Simulation summary

Calculations on the (110) facet of elemental silicon (Fd3̄m, No. 227) (19.2 Å slab, with a stepped cut in a cell of 7.69 × 10.88 Å, on one of the slab's two faces, for the outermost Si atom) with DFT-r2SCAN yield a q_Bader of 0.18 e, a shortest Si-Si distance (the lower of its 2 distinct values) of 2.293 Å and a shortest Si-Si distance (the higher of its 2 distinct values) of 2.295 Å.